Computed values

With r2SCAN, we obtain for In₅AsP₃Sb (P1) a directionally averaged hole effective mass (harmonic mean) of 0.108 m_0 and a formation energy referenced to the I4̄ phases of In₅As₄Sb and In₅P₄Sb of 1.140 meV atom⁻¹.

With TASK, we obtain for a freestanding sheet of CdSnSCl₂ (Cmcm) (2 monolayers) an E_vac − E_CBM of 2.30 eV.

Calculations on a (100) film of CoCu2Al4 (about 12 Å thick (on the ordered crystal's own axes)) with optB88-vdW yield a density of states N(E) averaged over approximately E_F ± 0.2 eV of 0.507 states/eV per atom.

Calculations on L12 Mn3Sb (Pm-3m) with PBEsol yield a net spin moment of 1.49 μB per atom.

Calculations on the (110) surface of AgZn4 (I4/m) (4.3 Å film) with r2SCAN+D3(BJ)-ATM yield a work function φ of 4.27 eV.

With AM05, we obtain for PdAu₂ (R3̄m) (remark: doubtful: it includes the strain energy of another functional's geometry) a ΔE_f of -0.03 eV atom⁻¹.

Calculations on a ruthenium-for-platinum substitution (Ru_Pt) in moncheite (platinum ditelluride) (1-in-9 replacement) with r2SCAN (remark: doubtful: it includes the strain energy of another functional's geometry) yield a ΔE_sub of 0.44 eV.

With r2SCAN, we obtain for Au substituting for Hg in Cu2HgSnS4 (I-42m) (1 in 4) a ΔE_sub of 0.65 eV.

With r2SCAN, we obtain for the K₂BF₆(010) surface (Cm) (film thickness 5.2 Å) a work function φ of 6.99 eV.

With LDA, we obtain for S substituting for O (site 2 of 3) in clinopyroxene MgGeO3 (C2/c) (1 in 24) (remark: doubtful: it includes the strain energy of another functional's geometry) a ΔE_sub of 3.89 eV.

With r2SCAN, we obtain for Mg4SnGeO8 (F-43m) a ΔE_f of -2.56 eV atom⁻¹.

Calculations on neutral antisite tantalum on the scandium sublattice (Ta_Sc) in scandium orthotantalate (P2/m) (pure-element reservoirs, 24-atom supercell) with LDA (remark: doubtful: it includes the strain energy of another functional's geometry) yield a ΔE_f of 4.45 eV.